Sn3Si6C (Imm2), +1% biaxial strain in the (001) plane
functional: WC
calculated E_gap: 0.00 eV

tetragonal Hf2Ir3CuSi4 (P-4m2, #115)
functional: PBEsol
lowest Γ-point phonon frequency excluding acoustic modes (imaginary reported as negative): 63.15 1/cm

hexagonal LaAuAl (P-6m2, #187)
functional: optB88-vdW
elastic stiffness coefficient c13: 52.04 GPa
elastic stiffness coefficient c33: 69.40 GPa
elastic stiffness coefficient c44: 28.41 GPa
νH: 0.318
isotropic aggregate VP: 3.655 km/s
polycrystalline shear wave velocity: 1.886 km/s

trigonal Pt9LiAg2 (P-3m1, #164), (0001) plane strained biaxially by +0.8%
functional: r2SCAN
calculated E_gap: 0.00 eV